* Rb2KPdCl2F4 [I4/m]: r²SCAN (remark: doubtful: the cell and its end members may not have kept one structure) energy of mixing from Rb2KPdF6 and Rb2KPdCl6 in the I4/m structure 29.76 meV/atom